DFT results

HfVS4, two-dimensional structure; PW91; density of states N(E) averaged over approximately EF ± 0.2 eV: 0.445 states/eV per atom; spin polarization near the Fermi level: 85.80 %; largest local spin magnetic moment μ_spin: 0.964 μ_B
Fe3PdNi2 [C2/m, #12], (001) in-plane biaxial strain of -2%; WC; density of states N(E) averaged over approximately EF ± 0.2 eV: 0.792 states/eV per atom; spin polarization near the Fermi level: -58.48 %; largest local spin magnetic moment μ_spin: 2.747 μ_B
NiPt3Si4 [Pm, #6], (001) in-plane biaxial strain of -2.4%; PBE; density of states N(E) averaged over approximately EF ± 0.2 eV: 0.323 states/eV per atom; strain energy: 14.42 meV atom⁻¹; average in-plane stress (σxx + σyy)/2 (tensile > 0): -6.647 GPa
magnesium silicon arsenide [R-3m, #166]; r²SCAN; density of states N(E) averaged over approximately EF ± 0.2 eV: 0.382 states/eV per atom; mean carrier speed at the Fermi energy: 6.448 10⁵ m/s
IrPdGeSi [Pm, #6], (100) in-plane biaxial strain of -2.4%; revPBE; density of states N(E) averaged over approximately EF ± 0.2 eV: 0.231 states/eV per atom
TiZr4N5 [Immm, #71]; PBEsol; density of states N(E) averaged over approximately EF ± 0.2 eV: 0.347 states/eV per atom
CsCl-type rhodium aluminide; r²SCAN; density of states N(E) averaged over approximately EF ± 0.2 eV: 0.236 states/eV per atom; mean carrier speed at the Fermi energy: 5.618 10⁵ m/s; GH: 106.6 GPa; Young's modulus E in the Hill approximation: 274.7 GPa; stiffness matrix element C11: 332.0 GPa; stiffness matrix element C12: 159.0 GPa
Co5Ag2Cu [P3m1, #156]; PBE; density of states N(E) averaged over approximately EF ± 0.2 eV: 0.798 states/eV per atom; spin polarization near the Fermi level: -59.93 %; largest local spin magnetic moment μ_spin: 1.661 μ_B
CdSiAs2 [R3m], +1.2% biaxial strain in the (0001) plane; SCAN; density of states N(E) averaged over approximately EF ± 0.2 eV: 0.237 states/eV per atom
Cu2PbPAs [P4mm, #99]; SCAN; density of states N(E) averaged over approximately EF ± 0.2 eV: 0.351 states/eV per atom
TiCo2Ga [P4/mmm]; PBEsol; density of states N(E) averaged over approximately EF ± 0.2 eV: 0.731 states/eV per atom; mean carrier speed at the Fermi energy: 2.573 10⁵ m/s
Ni7Ru [Fm-3m]; r²SCAN (remark: doubtful); density of states N(E) averaged over approximately EF ± 0.2 eV: 0.987 states/eV per atom; GH: 101.5 GPa; Young's modulus E in the Hill approximation: 263.9 GPa; stiffness matrix element C11: 305.1 GPa; stiffness matrix element C12: 177.6 GPa; stiffness matrix element C44: 138.5 GPa
Pb2SiC [P-6m2]; WC; density of states N(E) averaged over approximately EF ± 0.2 eV: 0.676 states/eV per atom
WCTe [Cmc21, #36]; PBE; density of states N(E) averaged over approximately EF ± 0.2 eV: 0.488 states/eV per atom
Cd3B2Sn3C2 [P-6m2, #187]; AM05 (remark: doubtful); density of states N(E) averaged over approximately EF ± 0.2 eV: 0.235 states/eV per atom
platinum [Fm-3m, #225]; PBEsol; density of states N(E) averaged over approximately EF ± 0.2 eV: 1.783 states/eV per atom; mean carrier speed at the Fermi energy: 4.321 10⁵ m/s